1. gas-phase ligand-exchange reaction SiF₂(CH₂CH₃)₂ + Zn(C₂H₅)₂ → SiF(CH₂CH₃)₃ + Zn(C₂H₅)F: transition-state theory with Eckart tunneling on ωB97M-V//ωB97X-D3(BJ) (remark: not checked against measurements) log10 of the reaction probability per collision (100 °C, high-pressure limit) -22.2, log10 of the reaction probability per collision (200 °C, high-pressure limit) -19.0, log10 of the reaction probability per collision (300 °C, high-pressure limit) -16.9, log10 of the reaction probability per collision (400 °C, high-pressure limit) -15.5
2. polar orthorhombic (Pca21) Hf0.5Zr0.5O2 with Li on 6.25% of the cation sites and compensating vacancies on 4.69% of the O sites, stress-free, one quasi-random Hf15Zr15Li2O61 cell, single domain, axis 1 the long one and 3 along the polarization as counted from fluorite: r2SCAN+rVV10 (remark: not checked against measurements; the polar phase is strongly distorted; functionals disagree widely) piezoelectric constant e33 0.76 C/m²
3. clean Si₀.₅Ge₀.₅(100)-p(2×2) with buckled dimers, C atom (in C5MoO5; bonded to O and Mo; one of 5 alike) of reacted Mo(CO)6 (split into C5MoO5 (on Ge and Si) and CO (on Si)), areal coverage of 0.82 per square nanometer: r2SCAN on r2SCAN+rVV10 geometries (remark: one random arrangement of the alloy; other products may be lower) Bader charge of C (ground state) 0.90 e, range of the initial-state C 1s shifts over the like atoms (highest less lowest) 0.16 eV
4. hydroxylated hexagonal La₂O₃(0001) (10.0 OH/nm²), Cl atom (in CH3AlCl; bonded to Al, and to La of the surface; accepting 2 H bonds from O) of the adsorbed product of the step O-H* + AlMe2Cl → O-AlMeCl* + CH4, areal coverage of 0.83 per square nanometer: HSE06 ΔSCF on r2SCAN+rVV10 geometries (remark: not checked against measurements; one of several forms of this termination; the surface is metastable, as it has a lower form; the product may have lower forms; a little less sure, as it converged slowly) core-level Cl 2p3/2 binding-energy shift (relative to Cl bonded to Al in gaseous AlMe2Cl) -2.37 eV
5. [TiCl(OH)₄]2− in water, trigonal-bipyramidal (TBPY-5), S = ½ doublet: ωB97M-V/SMD//B3LYP-D4 with no outer waters intrinsic atomic orbital charge on Ti 1.27 e, intrinsic atomic orbital charge on the Cl ligand -0.76 e, mean intrinsic atomic orbital charge per hydroxide ligand -0.63 e, intrinsic atomic orbital charge on the most positive H 0.368 e, spin population on Ti 0.97
6. CH₃CHCH₂ on the Al-terminated (100) surface of NiAl: rev-vdW-DF2 zero-point energy change on adsorption 0.01 eV, net Bader charge on the adsorbate -1.36 e, work function change on adsorption (one adsorbate per 1.0 nm²) 0.05 eV, highest harmonic wavenumber of the adsorbate 2965 cm-1
7. In-Zn-O in the amorphous phase (In:Zn at. ratio 1:5), O atom (bonded to 1 In and 3 Zn; 3.10 Å from the defect) at an O vacancy (charge +2; the missing O was bonded to 4 Zn; nearest metals Zn at 1.9 Å, Zn at 1.9 Å, Zn at 2.1 Å, Zn at 2.3 Å and Zn at 3.4 Å): LAK on r2SCAN geometries (remark: such values missed their lab check; a learned potential made the glass; includes a lasting rearrangement of the glass; the sign means little, as η is near 1) quadrupole coupling C_Q of ¹⁷O 0.60 MHz
8. O-enriched TiN(001)/monoclinic ZrO₂(010)/TiN(001) heterostructure (O excess of 5.5 nm⁻²), N atom (bonded to 5 Ti at 1.97 to 2.37 Å; 3.1 Å from the defect's centre; in the electrode's outer plane) at O on N's site (in the electrode's outer plane) in a stack: PBEsol ΔSCF on r2SCAN geometries (remark: atoms' shifts narrowly missed their lab check; one small model of the interface) core-level N 1s binding energy (from the Fermi level, calibrated to one measured line) 396.57 eV, core-level N 1s binding-energy shift (relative to the mean line inside the electrode without the defect) -0.83 eV, initial-state part of the N 1s shift (relative to the mean line inside the electrode without the defect) -0.73 eV, final-state (screening) part of the N 1s shift (relative to the mean line inside the electrode without the defect) -0.10 eV
9. C on N's site with added H near the interface of SiO2 on the polar faces of GaN, 3.9 Å into the GaN from interface 1, the Ga face, (0001), of GaN against SiO2: r²SCAN (remark: one site in one model; not checked against measurements) binding energy (positive if bound) relative to a free H atom (charge +1 before and after) 3.19 eV, binding energy (positive if bound) relative to a free H atom (charge 0 before and after) 3.25 eV, binding energy (positive if bound) relative to a free H atom (Fermi level at the VBM of GaN) 3.25 eV, binding energy (positive if bound) relative to a free H atom (Fermi level at mid-gap of GaN) 2.55 eV, binding energy (positive if bound) relative to a free H atom (Fermi level at the CBM of GaN) 1.37 eV
10. ScAl [Pm3̄m], Hf replacing Sc, element-rich limits at μ_i = μ_i(pure element) or where a vacancy formation energy reaches zero, other compounds neglected: optB86b-vdW on r2SCAN geometries (remark: not checked against measurements) solution energy (Sc-rich, Hf from bulk Hf) 0.53 eV, solution energy (Al-rich, Hf from bulk Hf) -0.42 eV
11. alpha-GeSe [Pnma], Si replacing Se: HSE06 (remark: a charge may not be stable) transition level above valence band (+2/0) 0.30 eV, transition level below conduction band (+2/0) 1.07 eV
12. amorphous In-Ga-Zn oxide (In:Ga:Zn = 2:1:1), In atom (bonded to 5 O; to 6 O without the defect; 2.31 Å from the defect) at an O vacancy holding one H (charge +1; as H on metal; the missing O was bonded to 3 In; nearest metals In at 1.9 Å, In at 2.1 Å, In at 2.3 Å, In at 3.1 Å and Ga at 3.3 Å): LAK on r2SCAN geometries (remark: such values missed their lab check, which had only other elements; a learned potential made the glass) quadrupole coupling C_Q of ¹¹⁵In 221 MHz
13. In-Zn-O in the amorphous phase (In:Zn at. ratio 5:1), O atom (bonded to 3 In; 3.18 Å from the defect) at interstitial H (charge +1; as a hydroxyl; nearest metals In at 2.5 Å, In at 2.6 Å, In at 2.7 Å, In at 2.8 Å and In at 3.2 Å): r²SCAN (remark: such values missed their lab check; a learned potential made the glass) quadrupole coupling C_Q of ¹⁷O 5.04 MHz, field-gradient asymmetry η 0.28
14. zinc-blende GaAs [F4̄3m], Be replacing Ga complexed with a Ga vacancy, total magnetization (μB): 3 for q = -1, 2 for q = -2, metastable minimum for q = -1: HISS (remark: the spin is unsure; the pair isn't bound at some charges; this method missed its lab check) transition level above valence band (-1/-2) 0.53 eV, transition level below conduction band (-1/-2) 1.19 eV
15. cubic SrTiO3 (Pm-3m) with Nb on 12.5% of the Ti sites (2.1×10²¹ cm⁻³), periodic array of neutral dopants, at the undoped r2SCAN lattice, no spin-orbit coupling: LAK on r2SCAN geometries (remark: the same calculation in HSE06 missed its lab check; forms that distort the whole host were lower) calculated change in the band gap on doping (between the host-like band edges) 0.142 eV
16. H interstitial near the a-Al₂O₃/β-Ga₂O₃(2̄01) interface, 4.7 Å inside a-Al₂O₃ from interface 1, coordinated by 1 O (q = +1) or 2 Al (q = -1): HSE06 (remark: one site in one model; a metastable level; this method missed its lab check) transition level above valence band of β-Ga2O3 (0/-1) 3.40 eV, transition level below conduction band of β-Ga2O3 (0/-1) 0.79 eV, transition level above valence band of amorphous Al2O3 (0/-1) 2.72 eV, transition level below conduction band of amorphous Al2O3 (0/-1) 2.71 eV
17. amorphous In-Ga-Zn oxide (In:Ga:Zn = 4:2:3), Ga atom (bonded to 4 O; 3.26 Å from the defect) at an O vacancy with one H 2.8 Å away (charge -1; as H on metal; the missing O was bonded to 3 In; the metals nearest to the vacant site are In at 1.9 Å, In at 2.0 Å, In at 2.5 Å, In at 3.1 Å and In at 3.2 Å): r²SCAN (remark: not checked against measurements; a learned potential made the glass; metals trap two of the electrons, and in HSE06 such forms are almost never as stable as charge +1; without the cell's charged background, about 0.2 eV higher per unit of positive charge; with the core hole its sign may differ) initial-state Ga 1s binding-energy shift (relative to its element's mean in the defect-free film) 0.16 eV, initial-state Ga 1s binding-energy shift (relative to the same atom without the defect) -0.14 eV
18. SiCl₄ adsorbate on a C54-type TiSi₂(111) slab with Si termination and 1.7 preadsorbed C₆H₆ per nm², simulation cell of 1.82 nm² in the surface plane: r2SCAN+rVV10//rev-vdW-DF2 (remark: the same calculation in rev-vdW-DF2 missed its lab check on clean surfaces) adsorption energy (negative if bound) -0.48 eV
19. AcBbA BcCaB configuration of double-layer Al₂Te₃ (α-In₂Se₃ structure type, inner cations tetrahedral, outer cations octahedral), site order: bottom to top, uppercase = anion: rev-vdW-DF2 (remark: not checked against measurements) valence band maximum relative to the vacuum above -5.702 eV, conduction band minimum relative to the vacuum above -4.951 eV
20. MgO [Fm3̄m], Hf replacing Mg, spin-polarized, total moment 0 μB at charge state +2 and 1 μB at charge state +1: HISS (remark: this method missed its lab check) transition level above valence band (+2/+1) 6.19 eV, transition level below conduction band (+2/+1) 1.62 eV
21. Al(CH3)2 adsorbed on Al/Sc-terminated Al3Sc(111) precovered with 10.3 Sc per nm², 1.16 nm² cell: rev-vdW-DF2 shortest bond from adsorbate Al to surface Sc 2.74 Å, shortest bond from adsorbate C to surface Sc 2.36 Å, Al-C bond length within the adsorbate 2.12 Å, longest C-H bond length within the adsorbate 1.12 Å
22. a-InGaZnO (In:Ga:Zn = 1:4:1), O atom (of a hydroxyl; neighbours Ga at 1.87 Å (which has 4 O), In at 2.25 Å (6 O); H at 0.971 Å; 0.97 Å from the defect) at interstitial H (charge +1; as a hydroxyl; nearest metals Ga at 2.3 Å, In at 2.8 Å, Ga at 3.0 Å, Zn at 3.1 Å and Ga at 3.2 Å), convolved with a 1 eV broadening function, energies calibrated on the observed peak of ZnO: r2SCAN with a full core hole (remark: not checked against measurements; a learned potential made the glass; includes a lasting rearrangement of the glass) peak cross-section of the O K-edge absorption (1st of 2 peaks) 1.57 Mb, peak cross-section of the O K-edge absorption (2nd of 2 peaks) 1.01 Mb
23. amorphous In₂O₃, In atom (with a share of the trapped electrons; neighbours O at 2.09, 2.12, 2.27 and 2.38 Å; nearest metal In at 3.05 Å; 1.94 Å from the defect) at an O vacancy holding one H (charge -1; as H on metal; the missing O was bonded to 4 In; nearest metals In at 1.9 Å, In at 2.2 Å, In at 2.4 Å, In at 2.4 Å and In at 3.4 Å): HSE06 on r2SCAN geometries (remark: such values missed their lab check, which had only other elements; a learned potential made the glass; it may ionize in a larger cell; metals trap two of the electrons, and in HSE06 such forms are almost never as stable as charge +1; includes a lasting rearrangement of the glass; the sign means little, as η is near 1) quadrupole coupling C_Q of ¹¹⁵In -191 MHz, field-gradient asymmetry η 0.95
24. wurtzite GaN [P6₃mc], Nb replacing Ga, q = +1, 1 unpaired spin, defect density 1e20 cm⁻³, without phonon-carrier scattering: r2SCAN + T-matrix and Boltzmann transport (remark: this method missed its lab check on dopants that give free carriers; the defect's scattering is probably a little low; leaves out scattering by the defect's spin or reorientation) mean phonon-defect scattering rate from the force-constant change alone (1 THz) 0.39 ns⁻¹, mean phonon-defect scattering rate from the force-constant change alone (1.5 THz) 2.7 ns⁻¹, mean phonon-defect scattering rate from the force-constant change alone (2 THz) 18 ns⁻¹, mean phonon-defect scattering rate from the force-constant change alone (3 THz) 90 ns⁻¹, mean phonon-defect scattering rate from the force-constant change alone (4 THz) 52 ns⁻¹, mean phonon-defect scattering rate from the force-constant change alone (6 THz) 33 ns⁻¹